Hf4Ti2C3Sb3 (C2/c, monoclinic) was studied in r²SCAN, where its Sb 5s-band center vs. E_F (occupied states) equals -10.08 eV, its Sb 5p electron count per atom (filled states) equals 3.5 and its Sb 5p-band center vs. E_F (occupied states) equals -3.72 eV.
Within r2SCAN+rVV10, Ag2GeTe4 (I-42m, tetragonal) is found to have a Te 5s-band center vs. E_F (occupied states) of -11.18 eV, a Te 5p electron count per atom (filled states) of 4.3 and a Te 5p-band center vs. E_F (occupied states) of -2.61 eV.
Within r²SCAN, Sc4SnC2Bi (P-6m2, hexagonal) is found to have a C 2p-band center vs. E_F (occupied states) of -2.27 eV, a Bi 6s electron count per atom (filled states) of 1.8, a Bi 6s-band center vs. E_F (occupied states) of -11.44 eV, a Bi 6p electron count per atom (filled states) of 3.6 and a Bi 6p-band center vs. E_F (occupied states) of -3.22 eV.
Within r²SCAN, GdAuAs2 (Pnma, orthorhombic) is found to have an As 4s-band center vs. E_F (occupied states) of -10.97 eV, an As 4p electron count per atom (filled states) of 3.6 and an As 4p-band center vs. E_F (occupied states) of -3.12 eV.
Within r²SCAN, CaYNi2As2 (P-3m1) is found to have an As 4p-band center vs. E_F (occupied states) of -3.47 eV.
Ni2InTe3 (P-3m1, trigonal) was studied in r2SCAN+rVV10, where its Te 5s-band center vs. E_F (occupied states) equals -11.90 eV, its Te 5p electron count per atom (filled states) equals 4.2 and its Te 5p-band center vs. E_F (occupied states) equals -3.73 eV.
Within r²SCAN, La2Cu2P3 (C2/m, monoclinic) is found to have a P 3p-band center vs. E_F (occupied states) of -3.21 eV.
Within r²SCAN, HfZrCTe (R3m, rhombohedral) is found to have a Te 5s-band center vs. E_F (occupied states) of -12.79 eV, a Te 5p electron count per atom (filled states) of 4.4 and a Te 5p-band center vs. E_F (occupied states) of -4.43 eV.
BiZrS2 (C2/c, monoclinic) was studied in r²SCAN, where its S 3p-band center vs. E_F (occupied states) equals -4.10 eV.
La5Sb4S (I4/m, tetragonal) was studied in r2SCAN+rVV10, where its Sb 5p-band center vs. E_F (occupied states) equals -2.23 eV, its S 3p electron count per atom (filled states) equals 4.7 and its S 3p-band center vs. E_F (occupied states) equals -4.08 eV.
Within r²SCAN, Y6C2Te3Se (C2/m, monoclinic) is found to have a Te 5p-band center vs. E_F (occupied states) of -3.61 eV, a Se 4p electron count per atom (filled states) of 4.6 and a Se 4p-band center vs. E_F (occupied states) of -4.79 eV.
alpha-ThNi2P2 was studied in r²SCAN, where its P 3p-band center vs. E_F (occupied states) equals -4.27 eV.
Within r2SCAN+rVV10, RbGaSnTe3 (Cmcm, orthorhombic) is found to have a Sn 5s-band center vs. E_F (occupied states) of -5.96 eV, a Sn 5p electron count per atom (filled states) of 1.9, a Te 5s electron count per atom (filled states) of 1.7, a Te 5s-band center vs. E_F (occupied states) of -11.31 eV, a Te 5p electron count per atom (filled states) of 4.5 and a Te 5p-band center vs. E_F (occupied states) of -2.74 eV.
Y4AsPSe2 (P2/m) was studied in r²SCAN, where its P 3p-band center vs. E_F (occupied states) equals -3.45 eV, its Se 4p electron count per atom (filled states) equals 4.7 and its Se 4p-band center vs. E_F (occupied states) equals -4.81 eV.
Within r²SCAN, TiSnSe (P4/nmm, tetragonal) is found to have a Se 4p-band center vs. E_F (occupied states) of -3.74 eV.
Within r2SCAN+rVV10, In10RhS10 (Pbam, orthorhombic) is found to have a S 3p-band center vs. E_F (occupied states) of -3.03 eV.